DFT results

r2SCAN gives a (001)-oriented surface of Zr3O3N2 [C2/c, #15] a surface energy of 1.44 J/m2.
r2SCAN gives MnFe4Hg [Cmcm, #63] a density of 9.45 g/cm³, an energy above competing phases of 64 meV/atom, a cohesive energy of 3.66 eV/atom and a states at Fermi level of 0.62 per eV per atom.
r2SCAN+rVV10 gives Ba2Sr2ZnTiSb2O12 [R-3] a shear modulus of 87 GPa and a Young's modulus of 221 GPa.
HSE06+D3 predicts that Zn9O8(OH)F [Cm, #8] has a theoretical band gap of 2.53 eV.